Formula	Symmetry	Functional	Average distance from the S site to its 4 nearest neighbors [Å]
MgZnHg₄S₆	Cm	DFT-HSE06	2.512